DFT results

| formula | case | functional | remark | result |
|---|---|---|---|---|
| amorphous In-Ga-Zn oxide (In:Ga:Zn = 1:1:2) | 18 Ga atoms, defect-free, quenched sample 7 | r2SCAN with semicore states | such values missed their lab check; a learned potential made the glass | mean absolute ⁷¹Ga quadrupolar coupling constant C_Q over all sites 17.2 MHz; site-averaged magnitude of the ⁷¹Ga NMR quadrupolar coupling C_Q (17 sites with 4 O in the first coordination shell) 16.9 MHz |
| amorphous mixed oxide of indium, gallium and zinc in the atomic proportions 2:3:1 | 36 Ga atoms, sample 5, generated by quenching, no defect introduced | LAK on r2SCAN geometries | such values missed their lab check; a learned potential made the glass | mean absolute ⁷¹Ga quadrupolar coupling constant C_Q over all sites 14.8 MHz; site-averaged magnitude of the ⁷¹Ga NMR quadrupolar coupling C_Q (23 sites with 4 O in the first coordination shell) 14.6 MHz; site-averaged magnitude of the ⁷¹Ga NMR quadrupolar coupling C_Q (13 sites with 5 O in the first coordination shell) 15.1 MHz |
| amorphous mixed oxide of indium, gallium and zinc in the atomic proportions 2:1:2 | 14 Ga atoms, sample 6, generated by quenching, no defect introduced | LAK on r2SCAN geometries | such values missed their lab check; a learned potential made the glass | mean absolute ⁷¹Ga quadrupolar coupling constant C_Q over all sites 18.5 MHz; site-averaged magnitude of the ⁷¹Ga NMR quadrupolar coupling C_Q (9 sites with 4 O in the first coordination shell) 16.5 MHz; site-averaged magnitude of the ⁷¹Ga NMR quadrupolar coupling C_Q (5 sites with 5 O in the first coordination shell) 22.0 MHz |
| a-GaZnO (Ga:Zn = 2:1) | 48 Ga atoms, sample 5, generated by quenching, no defect introduced | LAK on r2SCAN geometries | such values missed their lab check; a learned potential made the glass | mean absolute ⁷¹Ga quadrupolar coupling constant C_Q over all sites 16.2 MHz; site-averaged magnitude of the ⁷¹Ga NMR quadrupolar coupling C_Q (33 sites with 4 O in the first coordination shell) 15.8 MHz; site-averaged magnitude of the ⁷¹Ga NMR quadrupolar coupling C_Q (15 sites with 5 O in the first coordination shell) 16.9 MHz |
| amorphous mixed oxide of indium, gallium and zinc in the atomic proportions 2:1:1 | 18 Ga atoms, sample 8, generated by quenching, no defect introduced | LAK on r2SCAN geometries | such values missed their lab check; a learned potential made the glass | mean absolute ⁷¹Ga quadrupolar coupling constant C_Q over all sites 17.6 MHz; site-averaged magnitude of the ⁷¹Ga NMR quadrupolar coupling C_Q (11 sites with 4 O in the first coordination shell) 18.5 MHz; site-averaged magnitude of the ⁷¹Ga NMR quadrupolar coupling C_Q (7 sites with 5 O in the first coordination shell) 16.3 MHz |
| amorphous Ga2O3 | 72 Ga atoms, defect-free, quenched sample 8 | r2SCAN with semicore states | such values missed their lab check; a learned potential made the glass | mean absolute ⁷¹Ga quadrupolar coupling constant C_Q over all sites 18.5 MHz; site-averaged magnitude of the ⁷¹Ga NMR quadrupolar coupling C_Q (38 sites with 4 O in the first coordination shell) 18.9 MHz; site-averaged magnitude of the ⁷¹Ga NMR quadrupolar coupling C_Q (28 sites with 5 O in the first coordination shell) 18.8 MHz; site-averaged magnitude of the ⁷¹Ga NMR quadrupolar coupling C_Q (6 sites with 6 O in the first coordination shell) 14.1 MHz |